First-principles data

Crystal; Case; Method; Remark; Result
γ-InSe in space group R3m with As on 2% of its Se sites, N(As) = 3.4×10²⁰ cm⁻³; bulk layered crystal, periodic array of neutral dopants, site beside 3 In (in its layer's lower half, along z), at the undoped r2SCAN+rVV10 lattice, site symmetry 3m, no spin-orbit coupling; r2SCAN on r2SCAN+rVV10 geometries; "not checked against measurements; another form is close in energy, and other methods may prefer it"; "dopant-induced energy shift of the lowest-lying state split from the valence-band edge -0.510 eV; spectral weight in the lowest-energy level arising from valence band edge splitting 8 %; doping-induced shift of the second-lowest VBM-derived level 0.094 eV; VBM spectral weight (second split component from the bottom) 91 %"
2H-MoSe2 (P63/mmc) with P on 1% of the Se sites (3.2×10²⁰ cm⁻³); bulk layered crystal, periodic array of neutral dopants, at the undoped r2SCAN+rVV10 lattice, no spin-orbit coupling; r2SCAN on r2SCAN+rVV10 geometries; not checked against measurements; "dopant-induced energy shift of the lowest-lying state split from the valence-band edge -0.380 eV; spectral weight in the lowest-energy level arising from valence band edge splitting 8 %; doping-induced shift of the second-lowest VBM-derived level 0.064 eV; VBM spectral weight (second split component from the bottom) 91 %"
4H-SiC (P63mc) with Mg on 1.56% of the C sites (7.6×10²⁰ cm⁻³); periodic array of neutral dopants, site beside 4 Si (hexagonal), at the undoped r2SCAN lattice, site symmetry m, no spin-orbit coupling; TASK on r2SCAN geometries; "not checked against measurements; another form is close in energy, and other methods may prefer it"; "doping-induced shift of the lowest level of the split valence band edge (majority spin) -0.118 eV; spectral wt. (lowest VB-edge sublevel, maj. spin) 43 %; energy of the second-lowest majority-spin VBM-derived level relative to the undoped VBM -0.077 eV; spectral weight of the second-lowest-energy component of the split valence band maximum in the majority-spin channel 45 %"
SiGe (F-43m) with Mn on 6.25% of the Si sites (1.5×10²¹ cm⁻³); ordered alloy, periodic array of neutral dopants, at the undoped r2SCAN lattice, no spin-orbit coupling; HSE06 on r2SCAN geometries; "not checked against measurements; its carriers are neither clearly free nor bound; the valence band edge is ill-defined"; "doping-induced shift of the lowest level of the split valence band edge (majority spin) -0.621 eV; spectral wt. (lowest VB-edge sublevel, maj. spin) 39 %; energy of the second-lowest majority-spin VBM-derived level relative to the undoped VBM 0.912 eV; spectral weight of the second-lowest-energy component of the split valence band maximum in the majority-spin channel 56 %"
InGaZnO₄:S (R3m) at a doping concentration of 7.7×10²⁰ cm⁻³ (1.56% of O replaced); crystal with Ga and Zn in separate layers, periodic array of neutral dopants, site beside 1 Ga and 3 Zn, at the undoped r2SCAN lattice, site symmetry 3m, no spin-orbit coupling; LAK on r2SCAN geometries; "not checked against measurements; another form is close in energy, and other methods may prefer it"; "dopant-induced energy shift of the lowest-lying state split from the valence-band edge -0.186 eV; spectral weight in the lowest-energy level arising from valence band edge splitting 38 %; doping-induced shift of the second-lowest VBM-derived level 0.172 eV; VBM spectral weight (second split component from the bottom) 55 %"
crystalline GaP (F-43m) containing 6.25 Ge_P impurities per hundred P sites (1.5×10²¹ cm⁻³); periodic array of neutral dopants, at the undoped r2SCAN lattice, no spin-orbit coupling; HSE06 on r2SCAN geometries; not checked against measurements; "dopant-induced energy shift of the lowest-lying state split from the valence-band edge -0.754 eV; spectral weight in the lowest-energy level arising from valence band edge splitting 14 %; doping-induced shift of the second-lowest VBM-derived level 0.336 eV; VBM spectral weight (second split component from the bottom) 85 %"
Cl-substituted InP (F-43m, 3.12% Cl occupancy on the P site, 6.1×10²⁰ cm⁻³); periodic array of neutral dopants, at the undoped r2SCAN+rVV10 lattice, site symmetry m, no spin-orbit coupling; HSE06 on r2SCAN geometries; "not checked against measurements; the host is distorted throughout the cell"; "dopant-induced energy shift of the lowest-lying state split from the valence-band edge -0.287 eV; spectral weight in the lowest-energy level arising from valence band edge splitting 9 %; doping-induced shift of the second-lowest VBM-derived level -0.090 eV; VBM spectral weight (second split component from the bottom) 60 %; third-lowest valence band edge sublevel shift on doping 0.139 eV; share of spectral weight in the third-lowest sublevel of the split VBM 22 %"
Se-substituted cubic BN (F-43m) ([Se] = 5.3×10²¹ cm⁻³, 6.25% of N sites); periodic array of neutral dopants, at the undoped r2SCAN lattice, no spin-orbit coupling; TASK on r2SCAN geometries; not checked against measurements; "dopant-induced energy shift of the lowest-lying state split from the valence-band edge -1.390 eV; spectral weight in the lowest-energy level arising from valence band edge splitting 14 %; doping-induced shift of the second-lowest VBM-derived level 0.369 eV; VBM spectral weight (second split component from the bottom) 82 %"
MgZnO2 (Pmc21) with Zr on 12.5% of the Zn sites (2.6×10²¹ cm⁻³); ordered alloy, periodic array of neutral dopants, at the undoped r2SCAN lattice, no spin-orbit coupling; LAK on r2SCAN geometries; "not checked against measurements; the host is distorted throughout the cell; the valence band edge is ill-defined"; "dopant-induced energy shift of the lowest-lying state split from the valence-band edge -0.483 eV; spectral weight in the lowest-energy level arising from valence band edge splitting 12 %; doping-induced shift of the second-lowest VBM-derived level -0.066 eV; VBM spectral weight (second split component from the bottom) 45 %"
Si3Ge (P-4m2) with Pb on 4.17% of the Si sites (1.5×10²¹ cm⁻³); ordered alloy, periodic array of neutral dopants, site beside 2 Si and 2 Ge, at the undoped r2SCAN lattice, site symmetry mm2, no spin-orbit coupling; HSE06 on r2SCAN geometries; "not checked against measurements; another form is close in energy, and other methods may prefer it"; "dopant-induced energy shift of the lowest-lying state split from the valence-band edge 0.093 eV; spectral weight in the lowest-energy level arising from valence band edge splitting 46 %; doping-induced shift of the second-lowest VBM-derived level 0.135 eV; VBM spectral weight (second split component from the bottom) 45 %"
Zn₂SnO₄ (P₄₁₂₂) doped with Si on 3.12% of the Zn sites (7.7×10²⁰ cm⁻³); periodic array of neutral dopants, site beside 4 O, at the undoped r2SCAN lattice, site symmetry 2, no spin-orbit coupling; r2SCAN; "not checked against measurements; another form is close in energy, and other methods may prefer it"; "dopant-induced energy shift of the lowest-lying state split from the valence-band edge -0.089 eV; spectral weight in the lowest-energy level arising from valence band edge splitting 39 %; doping-induced shift of the second-lowest VBM-derived level 0.031 eV; VBM spectral weight (second split component from the bottom) 51 %"
2H-WSe2 (P63/mmc) with P on 2.08% of the Se sites (6.7×10²⁰ cm⁻³); bulk layered crystal, periodic array of neutral dopants, at the undoped r2SCAN+rVV10 lattice, no spin-orbit coupling; HSE06 on r2SCAN+rVV10 geometries; not checked against measurements; "dopant-induced energy shift of the lowest-lying state split from the valence-band edge -0.594 eV; spectral weight in the lowest-energy level arising from valence band edge splitting 11 %; doping-induced shift of the second-lowest VBM-derived level 0.175 eV; VBM spectral weight (second split component from the bottom) 88 %"
crystalline ZnTe (F-43m) containing 6.25 Sb_Te impurities per hundred Te sites (1.1×10²¹ cm⁻³); periodic array of neutral dopants, at the undoped r2SCAN+rVV10 lattice, no spin-orbit coupling; r2SCAN; not checked against measurements; "dopant-induced energy shift of the lowest-lying state split from the valence-band edge -0.566 eV; spectral weight in the lowest-energy level arising from valence band edge splitting 12 %; doping-induced shift of the second-lowest VBM-derived level 0.237 eV; VBM spectral weight (second split component from the bottom) 87 %"
InN (space group P6_3mc) doped with 4.5×10²⁰ cm⁻³ of Si replacing 1.39% of the In atoms; periodic array of neutral dopants, at the undoped r2SCAN lattice, no spin-orbit coupling; r2SCAN; not checked against measurements; "dopant-induced energy shift of the lowest-lying state split from the valence-band edge -0.296 eV; spectral weight in the lowest-energy level arising from valence band edge splitting 8 %; doping-induced shift of the second-lowest VBM-derived level 0.001 eV; VBM spectral weight (second split component from the bottom) 87 %"
Mg-doped Si₃Ge (P-4m2, 6.25% of Ge sites substituted, 7.5×10²⁰ cm⁻³); ordered alloy, periodic array of neutral dopants, at the undoped r2SCAN lattice, no spin-orbit coupling; HSE06 on r2SCAN geometries; "not checked against measurements; its carriers are neither clearly free nor bound; the valence band edge is ill-defined"; "ΔE on doping, lowest split VBM level (minority spin) -0.471 eV; minority-spin spectral weight carried by the lowest level arising from the splitting of the valence band maximum (VBM) 37 %; doping-induced energy shift of the second-lowest VBM sublevel, minority spin 0.497 eV; VBM spectral weight in the second lowest of its split levels (minority spin) 60 %"
diamond (Fd-3m) with 0.781% of the C atoms replaced by Ga (1.4×10²¹ cm⁻³); periodic array of neutral dopants, at the undoped r2SCAN lattice, no spin-orbit coupling; HSE06 on r2SCAN geometries; "not checked against measurements; its carriers are neither clearly free nor bound; the valence band edge is ill-defined"; "ΔE on doping, lowest split VBM level (minority spin) -0.457 eV; minority-spin spectral weight carried by the lowest level arising from the splitting of the valence band maximum (VBM) 54 %; doping-induced energy shift of the second-lowest VBM sublevel, minority spin 0.818 eV; VBM spectral weight in the second lowest of its split levels (minority spin) 43 %"